At the r2SCAN-D4/SMD//B3LYP-D4 level, the conversion of CH3C(O)OOH and SiH(NH2)2(SiH3) to CH3COOH and SiH(NH2)2(OSiH3) in an aqueous medium (1 molar in pure water, molecules treated as undissociated, explicit solvent omitted) (remark: checked against only a few measurements) shows a Gibbs energy of reaction at 25 °C of -528.1 kJ/mol.
According to r2SCAN ΔSCF on r2SCAN+rVV10 geometries, a Te atom (in C3H9ClSbSiTe; bonded to Si and Sb) of the adsorbed product of the step O-SbCl2* + Te(SiMe3)2 → O-SbCl(Te(SiMe3))* + SiMe3Cl (earlier: SbCl3 binds at O-H and loses Cl as HCl) on α-cristobalite SiO2(101) with 4.9 single silanols per nm² (coverage 0.61 per nm²) (remark: its lab check passed, but had no case like this; its calibration, in a metal, may not carry over; the product may have lower forms; less sure, as electrons probably drifted into a level that the hole pulls down) has a core-level Te 3d5/2 binding energy (from the vacuum level of the adsorbate-free surface, calibrated to one measured line) of 578.47 eV.
According to HSE06 on r2SCAN geometries, an In atom (bonded to 5 O; 3.86 Å from the defect) at an O vacancy (charge +2; the missing O was bonded to 2 Ga and 1 Zn; nearest metals Zn at 2.2 Å, In at 2.5 Å, Ga at 2.7 Å, Ga at 3.0 Å and Zn at 3.2 Å) in amorphous InGaZnO_x (In/Ga/Zn molar ratio 2/3/1) (remark: such values missed their lab check, which had only other elements; a learned potential made the glass) has a quadrupole coupling C_Q of ¹¹⁵In of 372 MHz.
At the optB88-vdW//rev-vdW-DF2 level, the reaction N2H4* → 2 NH2* on Ir(111) precovered with 2.5 Me-amd per nm² (1.61 nm² cell, Me-amd: N,N'-dimethylacetamidinate) (remark: not checked against measurements) shows a reaction energy (each species adsorbed separately) of -0.91 eV.
At the DD-r2SCAN level, C on Si's site next to C on Si's site in β-Si3N4 (space group P63/m) (net spin 1 μB at charge -1 and 0 μB at charge -2, in a metastable form at charge -2) (remark: one charge is never the lowest (negative U); such barriers missed their lab check, and real ones can be far lower) shows a classical capture barrier from the configuration-coordinate curves (electron capture at charge -1) of 0.44 eV and a Marcus capture barrier (electron capture at charge -1) of 0.11 eV.
At the r2SCAN+rVV10 level, the band of the antisymmetric Mo-C stretch of C bonded to Mo and O (3 modes per cell) at the reacting site after the step Mo(CO)6 → Mo(CO)5* + CO* on clean Cu(111) (computational cell 0.9 nm² in area) (remark: not checked against measurements; the product may have lower forms) shows an infrared intensity (per cell, field normal to the surface) of 0.0 km/mol.
At the r2SCAN on r2SCAN+rVV10 geometries level, an O atom (bonded to C; 5.4 Å above the adsorbate-free surface's top heavy atom) of intact adsorbed W(CO)6 on clean m-HfO2(-111) (surface coverage 0.76 nm⁻²) shows a Bader charge of O (ground state) of -1.14 e, a Bader charge of O (with the core hole, counting its charge) of -0.68 e and an adsorbate's gain of Bader electrons with the core hole (which overstates the charge transfer) of 0.16.
According to HSE06 on r2SCAN geometries, an In atom (bonded to 5 O; to 6 O without the defect; 2.71 Å from the defect) at an O vacancy holding two H (charge +2; as one H on metal and a hydroxyl; the missing O was bonded to 2 In and 2 Ga; nearest metals Ga at 1.8 Å, Ga at 1.9 Å, In at 2.7 Å, In at 3.2 Å and Ga at 3.5 Å) in a-InGaO (In:Ga = 2:1) (remark: such values missed their lab check, which had only other elements; a learned potential made the glass; includes a lasting rearrangement of the glass; the sign means little, as η is near 1) has a quadrupole coupling C_Q of ¹¹⁵In of -212 MHz.
According to rev-vdW-DF2, an ordered monolayer of the carboxylic acid C7HF5O2 (R-COOH → RCOO* + ½ H2, R = pentafluorophenyl) on clean Co(0001) (packing density 3.81 molecules/nm², 2 per supercell) (remark: this kind of calculation missed its lab check; such changes were mostly too negative) has a change in work function on coating of 0.15 eV.
At the B3LYP-D4/C-PCM level, TS2 for the aqueous Br2 oxidation of the Al-As bond in the AlCl2(H2O)-AsH2 cluster model of AlAs (3 further explicit waters, etchant at 1 mol/L, multistep oxidation; at this point: Al-As breaks) shows a Al-As distance (bond to the leaving group) of 3.199 Å and a magnitude of the imaginary frequency of 31 cm-1.
At the HSE06 on r2SCAN geometries level, an Co atom inserted into amorphous SnO2 (charge q = +3, average of all cells) (remark: not checked against measurements; a learned potential made the glass; a lower path may be missing) shows a barrier to migrate 10 Å from its lowest site of 2.91 eV.
According to rev-vdW-DF2//r2SCAN+rVV10, the reaction F* + H* → HF(g) (recombinative desorption) at the two atoms of one dimer (Ge-F and Ge-H) on otherwise bare Ge(001)-(2×1) (slab model with a 2.56 nm² lateral cell) (remark: r2SCAN+rVV10 missed its lab check on barriers) has an activation barrier of 1.47 eV and a reverse barrier (from the adsorbed products) of 0.42 eV.